Simulation summary

crystal  symmetry  case  functional  remark  result
BiMg2VO6  Cmcm  (010)-oriented surface, terminated by 2 O over V, from the bulk band edges  DFT-HSE06  -  VBM depth below vacuum 9.28 eV
Sr4Hf3SnO12  P-1  La dopant on a Sr site (La(Sr)), Wyckoff position 2i (0.5, 0.03, 0.25)  r2SCAN with HSE06 band edges  -  unpaired-spin count for q = +1 0.00; unpaired-spin count for q = 0 1; unpaired-spin count for q = -1 0.00
AgCuHgSnTe4  I-4  (001)-oriented surface, terminated by 2 Te over AgCu and, on the other side, terminated by HgSn over 2 Te  r2SCAN+rVV10  -  surface energy averaged over both terminations 0.58 J/m2; average isotropic surface stress (positive = tensile) 0.7 N/m
Cu2CdSnSe2S2  Fmm2  In dopant on a Cd site (In(Cd)), under the most favorable growth conditions for the defect  r2SCAN with HSE06 band edges  -  defect formation energy at mid-gap 0.09 eV
Ga1.5B0.5Se3  Cc  random alloy  DFT-HSE06  -  band gap from the valence band maximum to the conduction band edge near k = (0.36, 1, −0.37) 2.19 eV; Ec(k) − E_VBM at zone-boundary k = (0.5, 0.5, −0.5) 2.43 eV; Ec(k) − E_VBM at zone-boundary k = (0, 1, 0) 2.59 eV
ordered Mg0.4Cd0.2Zn0.4Te  I-4m2  Al dopant on a Zn site (Al(Zn))  DFT-HSE06  further charges may be stable  (1-/1+) charge transition level above the VBM 2.28 eV; (1-/1+) charge transition level below the CBM 0.04 eV
ZrPtGa  P-62m  neutral Zr vacancy (V(Zr)), Zr-rich conditions  DFT-r2SCAN  Another defect let the crystal relax to a form that is 8 meV per atom lower, so the crystal may be unstable, though in a metal so small a gain may come from the sampling of k-points  energy of formation 3.43 eV
ordered Mg0.2Zn0.8Se  P3m1  (11-20)-oriented surface, terminated by MgZn4Se5 over MgZn4Se5, from the bulk band edges  DFT-r2SCAN  -  VBM depth below vacuum 5.92 eV